At the LC-ωPBE-D3(BJ)/SMD//B3LYP-D4 level, the aqueous cleavage of the Si-N bond of SiF3-NHSiH3 (a cluster model of silicon nitride) by acid hydrolysis with H3O⁺ (no further explicit waters, etchant at 1 mol/L, associative path) (remark: this method missed its lab check; the change with temperature is unreliable; with so few waters the barrier may be far off; ωB97M-V's Si-N barriers are far below those from measured etch rates) shows a common logarithm of the transition-state theory (TST) rate per bond per second in 1 molar etchant at 80 °C of -1.5 and a common logarithm of the transition-state theory (TST) rate per bond per second in 1 molar etchant at 160 °C of 1.3.
According to LC-ωPBE-D3(BJ)/SMD//B3LYP-D4, the aqueous cleavage of the Si-O bond of Si(CH3)2-O in the ring Si(CH3)2O(SiH2O)2 (a cluster model of a low-k organosilicate) by HF2⁻ (3 further explicit waters, etchant at 1 mol/L, associative path) (remark: this method missed its lab check; the change with temperature is unreliable) has a common logarithm of the transition-state theory (TST) rate per bond per second in 1 molar etchant at 80 °C of -2.5.